crystal & space group & method & result & experimental value \\
\hline
Ag & Fm-3m & GGA-PBE & density of electronic states g(E) within roughly 0.2 eV on either side of the Fermi level 0.274 states/eV per atom; average band velocity magnitude at E$_{F}$ 13.95 10⁵ m/s; Hill-averaged shear modulus G$_{H}$ 27.52 GPa; Young's modulus (Voigt–Reuss–Hill average) 74.97 GPa; stiffness matrix element C11 110.6 GPa; stiffness matrix element C12 80.89 GPa & shear modulus 30.3 GPa (293 K, isotropic aggregate), Young's modulus 80 GPa (fcc), C11 123 GPa, C12 93.67 GPa (fcc, single crystal, 300 K) \\
tetragonal NaCuClI & P4/mmm & WC & density of electronic states g(E) within roughly 0.2 eV on either side of the Fermi level 0.123 states/eV per atom & - \\